Computed values

Zr2CBi2 [R-3m, rhombohedral] | r2SCAN+rVV10 | field gradient Vzz (Zr) 2.63 ×10²¹ V/m² | field gradient's asymmetry (Zr) 0.00 | quadrupole coupling size (Zr) 11.2 MHz | highest NQR line (Zr) 3.35 MHz | field gradient Vzz (C) -0.02 ×10²¹ V/m² | field gradient Vzz (Bi) -88.9 ×10²¹ V/m²
Rb2Cd5As4 [Cmcm, orthorhombic] | r2SCAN+rVV10 | field gradient Vzz (Rb) 2.85 ×10²¹ V/m² | field gradient's asymmetry (Rb) 0.46 | quadrupole coupling size (Rb) 9.21 MHz | highest NQR line (Rb) 4.76 MHz
YbMgGe [Pnma, orthorhombic] | DFT-r2SCAN | field gradient Vzz (Mg) 0.53 ×10²¹ V/m² | field gradient's asymmetry (Mg) 0.45 | quadrupole coupling size (Mg) 2.53 MHz | highest NQR line (Mg) 0.733 MHz | field gradient Vzz (Ge) 6.51 ×10²¹ V/m² | field gradient's asymmetry (Ge) 0.17
BaGa2Al4 [Cmmm, orthorhombic] | DFT-r2SCAN | field gradient Vzz (Ba) -0.64 ×10²¹ V/m² | field gradient's asymmetry (Ba) 0.80 | quadrupole coupling size (Ba) 3.65 MHz | highest NQR line (Ba) 2.01 MHz | field gradient Vzz (Ga) 5.05 ×10²¹ V/m² | field gradient's asymmetry (Ga) 0.02